## bare Si(100), with buckled dimers (p(2×2)), reaction AlMe3 → AlMe2* + Me* (dissociative adsorption), 1.18 nm² cell
r2SCAN+rVV10 results
zero-point correction to the reaction energy (from the separated reactants to the product): 0.09 eV